First-principles data

Q: What does RPBE give for a 5-atom Sn cluster on bare TiN(100) (unreacted with the surface) (remark: the same calculation in r2SCAN+rVV10 missed its lab check; a larger cell may hold a lower, longer shape; the program warned about an electronic state)?
A: The energy of the heaped or upright form less the flat-lying form is -0.79 eV.